Compound & Symmetry & System & Functional & Average lattice thermal conductivity at 300 K (r2SCAN+U) [W m-1 K-1] & Lowest directional κ_L at 300 K (r2SCAN+U, phonon BTE) [W m-1 K-1] & Ratio of κ_ph along the most conductive direction to that along the least conductive (300 K, Boltzmann equation, r²SCAN+U) & r2SCAN+U BTE mode-averaged phonon linewidth normalized by frequency at 300 K [%] & Coherence fraction κ_C/κ_L at 300 K (r2SCAN+U, BTE) [%] \\
\hline
delafossite CuGaO2 & R-3m & temperature: 300 & Boltzmann equation in r2SCAN+U & 29.9 & 23.94 & 1.75 & 1.94 & 0.51 \\